DFT results

We ran HISS + transition-state theory with r²SCAN prefactors on O2 as a molecular interstitial in an amorphous oxide with cation composition Ga:Zn = 1:2 (averaged over sites lining the voids) (remark: a learned potential made the glass; not checked against measurements; it may sooner change its charge at most sites; a lower hop is often missed; one hop doesn't show how mobile it is) and found that its log10 of the lowest-barrier hop's rate per second (charge 0, O2 moves to another place, at 100 °C) is -9.5, its log10 of the lowest-barrier hop's rate per second (charge 0, O2 moves to another place, at 250 °C) is -3.4 and its log10 of the lowest-barrier hop's rate per second (charge 0, O2 moves to another place, at 400 °C) is 0.0.
When interstitial Cr in 4H-SiC in P63mc (4H polytype, charge +1, 1 unpaired electron, no free-carrier scattering, 1e20 defects/cm³, averaged over directions) is calculated with r²SCAN + T-matrix and Boltzmann transport (remark: this method missed its lab check on dopants that give free carriers; the defect's scattering is probably a little low; leaves out scattering by the defect's spin or reorientation), the lattice thermal conductivity at 300 K (free paths limited by boundaries to 20 nm) is 24.0 W/(m K), the lattice thermal conductivity at 300 K (free paths limited by boundaries to 100 nm) is 52.5 W/(m K) and the lattice thermal conductivity at 300 K (free paths limited by boundaries to 1000 nm) is 107 W/(m K).
When the etch step (*O)3Si(OH) + HF(g) + H2O(g) → (*O)2SiF(OH) + *OH + H2O(g) (HF breaking the Si-O back bond, with H2O as the proton's relay) on amorphous SiO2 with an OH coverage of 4.1 nm⁻² (four-coordinate silicon site, initial bond distances to oxygen 1.60, 1.63, 1.64 and 1.64 Å, 1.45 nm² cell) is calculated with RPBE//r²SCAN+rVV10 (remark: not checked against measurements; one patch of a glass that a learned potential made; one site of one small amorphous model; the surface is metastable, as it has a lower form), the co-adsorption energy of both molecules before reaction (negative if bound) is -0.78 eV, the reaction energy (from the separated reactants to the separated products) is 0.35 eV, the reaction energy (from the separated reactants to the separated products, at the best site found) is -1.27 eV and the reaction energy (from the separated reactants to the adsorbed products, before desorption) is -0.03 eV.
We ran r²SCAN+rVV10 on the etch step (*Ge)(*GeH)GeCl2 + Cl(g) → (*GeH)GeCl3 + *Ge• (Cl• breaking the Ge-Ge back bond; once the site has reacted with 1 HCl) on Ge(110), with one H on each top Ge atom (1.36 nm² cell) (remark: this method missed its lab check on barriers; no saddle was found; semilocal DFT tends to lower or remove radicals' barriers) and found that its activation barrier (from the start of the path) is 0.00 eV.
We ran HSE06 ΔSCF on a Si atom (bonded to 1 H at 1.50 Å and 4 O at 1.65 to 1.78 Å; bonded to the added H; 5.1 Å into the amorphous SiO2 from the other interface) at interstitial H (charge -1; 6.0 Å into the amorphous SiO2 from the interface) in a stack of SiO2 on Si(111) (remark: atoms' shifts narrowly missed their lab check; one small model of the interface; the frozen core made Si's shifts 12% too large in test molecules; includes this model's interface dipole) and found that its core-level Si 2p binding-energy shift (relative to the mean line inside the Si without the defect) is 1.80 eV.
When an O vacancy with added 2 H near the interface of monoclinic HfO2(001) on amorphous SiO2 (6.2 Å into the amorphous SiO2 from interface 1) is calculated with HSE06 (remark: one site in one model; its depth differs with its charge; this method missed its lab check), the isotropic Si-29 hyperfine coupling of the atom with the most spin (charge state +1) is -632.5 MHz.
We ran ωB97X-D3(BJ) on the transition state of the gas-phase ligand exchange MoO2(CH3)Br + Al(CH3)3 → MoO2(CH3)2 + Al(CH3)2Br (singlet path) and found that its Al-Br distance (forming bond) is 4.03 Å and its Al-Br Mayer bond order (forming bond) is 0.00.
When the gas-phase oxidative addition Rh(CH2CHCH2)(CO) + SiH2Cl2 → Rh(CH2CHCH2)(SiH2Cl)Cl(CO) is calculated with ωB97X-D3(BJ), the activation entropy at 298 K and 1 bar (from separated reactants, singlet path) is -179.6 J/(mol K) and the zero-point contribution to the activation enthalpy (from separated reactants, singlet path) is 0.7 kJ/mol.
When inward diffusion of O at the Si/Ti-terminated TiSi(210) surface (axes b < c < a, 1.0 O atoms/nm², from its most stable site on the surface to that up to 2.15 Å deep) is calculated with r²SCAN+rVV10 + harmonic transition-state theory on rescaled rev-vdW-DF2 geometries and vibrations (remark: not checked against measurements), the log10 of the rate constant in s⁻¹ (200 °C) is -10.0, the log10 of the rate constant in s⁻¹ (300 °C) is -6.0 and the log10 of the rate constant in s⁻¹ (400 °C) is -3.3.
When the reaction H2O(g) → OH* + H* (dissociative adsorption; OH goes to the Ga atom and H to the As atom) at two top atoms that face each other across a trough (bare Ga and bare As) on GaAs(110) clean surface (1.35 nm² slab cell) is calculated with r²SCAN+rVV10 (remark: not checked against measurements), the adsorption energy before reaction (negative if bound) is -0.97 eV and the reaction energy (from the separated reactants to the product) is -0.23 eV.
When an As vacancy with added O near the interface of Al2O3 on cation-terminated In0.5Ga0.5As(001) (2.0 Å from interface 1 into the In0.5Ga0.5As, whose upper (001) face is cation-terminated and abuts Al2O3) is calculated with HSE06 (remark: one site in one model; includes a wider rearrangement of the stack; not checked against measurements), the binding energy (positive if bound) relative to a free O atom (charge +1 before and after) is 5.66 eV, the binding energy (positive if bound) relative to a free O atom (charge 0 before and after) is 5.33 eV, the binding energy (positive if bound) relative to a free O atom (charge -1 before and after) is 5.20 eV, the binding energy (positive if bound) relative to a free O atom (Fermi level at the VBM of In0.5Ga0.5As) is 5.66 eV, the binding energy (positive if bound) relative to a free O atom (Fermi level at mid-gap of In0.5Ga0.5As) is 5.66 eV and the binding energy (positive if bound) relative to a free O atom (Fermi level at the CBM of In0.5Ga0.5As) is 5.66 eV.
When a single interstitial Ir atom in a-LaAlO3 (charge +1, Fermi level at the gap centre, ⟨lowest-energy site⟩ averaged over the simulation cells) is calculated with r2SCAN (remark: not checked against measurements; a learned potential made the glass), the solution energy (against bulk Ir) is 2.85 eV and the solution energy (against a free Ir atom) is -4.26 eV.
We ran ωB97X-D3(BJ) on gaseous Ti(SiH3)(CH3)Cp2 and found that its dipole moment is 3.56 D.
When In on As's site near the interface of HfO2 on In-terminated InAs(001) (1.1 Å into the InAs from interface 2, the lower cation-terminated (001) face of InAs against HfO2, at a site bonded to 4 In) is calculated with TASK (remark: one site in one model; one charge is only metastable; includes a wider rearrangement of the stack; not converged with the cell's size; the same calculation in HSE06 missed its lab check), the transition level above valence band of InAs (+4/+3) is 0.67 eV and the transition level above valence band of InAs (+3/+2) is -0.14 eV.
We ran RPBE//rev-vdW-DF2 on bond cleavage in CH3OH* to yield CH2OH* and H* on Ir(211) with an acetylacetonate adlayer of 1.6 ligands nm⁻² (1.82 nm² cell, acac: acetylacetonate) (remark: the layer has a lower arrangement that the search missed; the layer rearranges into a higher form than its reference, and a lower one may exist; the search may have missed a lower arrangement of the layer) and found that its activation barrier from the adsorbed reactant is 0.38 eV and its reverse activation barrier from the separately adsorbed products is 0.91 eV.
We ran r²SCAN+rVV10 on enol-Hacac adsorbed on clean GaP(110) (molecularly adsorbed at 0.80 per nm²) and found that its net Bader charge on the adsorbate is 0.01 e and its vacuum level shift on adsorption is -1.29 eV.